Calculated properties

| Compound | Symmetry | Case | Functional | Remark | Result |
|---|---|---|---|---|---|
| PtNi2 | - | film, in (010) orientation,, about 11 Å thick, with palladium in place of the outermost nickel | HISS | - | calculated Eg 0.0 eV |
| Sc3Ir2In3 | P-62m | - | r2SCAN+D3(BJ)-ATM+SOC | doubtful: it includes the strain energy of another functional's geometry | E_form -0.8 eV atom⁻¹ |
| Ti2MoC3 | Pnma | Hf replacing Ti (site 1 of 2), sublattice concentration 1/16 | DFT (PBEsol) | - | average DOS within approximately ±0.4 eV of the Fermi level 0.341 states/eV per atom |
| BaCaZnAs2 | Cmc21 | (110) surface, 8.4 Å film | r2SCAN meta-GGA | - | ionisation energy 3.1 eV |
| D011 nickel trialuminide | - | Cd replacing Al (3-fold site), sublattice concentration 1/24 | DFT-LDA | doubtful: it includes the strain energy of another functional's geometry | substitution energy 0.9 eV |
| V2FeGa | Ama2 | (1 1 0) surface, 9.3 Å thick film | r2SCAN meta-GGA | - | specific surface energy 2.6 J/m2 |
| ZrNbSn | I4/mmm | (1 0 0) surface, 8.0 Å thick film | DFT (PBEsol) | - | specific surface energy 2.1 J/m2 |
| La8Al2Ge | C2/m | (0 0 1) surface, 20.1 Å thick film | DFT (PBEsol) | - | workfunction 3.0 eV |
| L1₂-ordered Pt3Ag | - | Be replacing Ag, sublattice concentration 1/8 | r2SCAN meta-GGA | - | substitution energy -0.9 eV |
| VCuZn6 | P4/mmm | neutral missing vanadium atom, 32-atom simulation cell, with respect to the elemental phases | DFT (PBEsol) | - | formation energy 0.1 eV |
| CoPt3Ni2 | C2/m | (1 0 0) surface, 12.9 Å thick film | HSE06 hybrid DFT | - | average DOS within approximately ±0.2 eV of the Fermi level 0.250 states/eV per atom; near-EF spin polarization 4.01 %; largest on-site spin moment 2.419 Bohr magnetons |
| Hf6Ir5Rh | P-1 | neutral missing Ir atom (next to 8 Hf, 4 Ir and 2 Rh), 24-atom simulation cell, with respect to the elemental phases | rev-vdW-DF2 | doubtful: it includes the strain energy of another functional's geometry | formation energy 2.5 eV |